DFT results

We ran PBE+U on NbVLi2O6 (space group R-3, No. 148) and found that its hole conductivity effective mass (directional harmonic mean) is 2.043 mₑ.
We ran SCAN on Al2ScLaO6 (space group I-42m, No. 121) (under 1.5 GPa pressure) and found that its hole conductivity effective mass (directional harmonic mean) is 1.053 mₑ.
We ran rev-vdW-DF2 on Sn4Se3Te (space group P4mm, No. 99) (constrained to the Pb4Se3Te lattice) (remark: doubtful: the gap is so narrow that the bands may be inverted) and found that its hole conductivity effective mass (directional harmonic mean) is 0.147 mₑ.
We ran GLLB-SC on TaCuS3 (space group Pnma, No. 62) (-1.5% uniaxial strain parallel to [001]) (remark: doubtful) and found that its hole conductivity effective mass (directional harmonic mean) is 1.016 mₑ.
When Pb2Cs2Cl3Br3 (space group Pmmm, No. 47) is calculated with LDA, the hole conductivity effective mass (directional harmonic mean) is 0.149 mₑ.
When HAlO2 (space group Pa-3, No. 205) (+2.4% [001] uniaxial strain, lateral dimensions fixed) is calculated with LDA, the hole conductivity effective mass (directional harmonic mean) is 1.073 mₑ.
When GeSi5 (space group P3m1, No. 156) is calculated with LDA, the hole conductivity effective mass (directional harmonic mean) is 0.190 mₑ.
When Ga4TeSe3 (space group P3m1, No. 156) (under 2 GPa pressure) is calculated with PBEsol+D3(BJ), the hole conductivity effective mass (directional harmonic mean) is 0.122 mₑ.
We ran PBE+D3(BJ) on GaIn3Se4 (space group P3m1, No. 156) (-1.5% uniaxial strain parallel to [1-100]) and found that its hole conductivity effective mass (directional harmonic mean) is 0.144 mₑ, its ΔE vs. the undeformed cell is 1.189 meV per atom and its uniaxial stress σ (positive in tension) is -0.891 GPa.
We ran PBEsol on ZrSiO4 (space group P2, No. 3) (remark: doubtful) and found that its hole conductivity effective mass (directional harmonic mean) is 2.257 mₑ.
When Zr3HfO8 (space group Pm, No. 6) (-1.2% equibiaxial strain in (001)) is calculated with PBEsol, the hole conductivity effective mass (directional harmonic mean) is 2.042 mₑ, the ΔE vs. the undeformed cell is 3.128 meV per atom and the average in-plane stress (tensile positive) is -3.450 GPa.
When GaInSe2 (space group P63mc, No. 186) is calculated with PBE+D4, the hole conductivity effective mass (directional harmonic mean) is 0.129 mₑ.